Computed values

cubic BAs in F-43m, #216, Mo_B center, +1 charge state with 2 unpaired e⁻ by DFT-PBEsol (remark: from a small supercell, whose images affect the defect strongly) => d(Mo–As) for the 4 closest As atoms 2.36 angstrom, Mo–As stretching force constant for the 4 nearest As neighbors 15.1 eV/Å²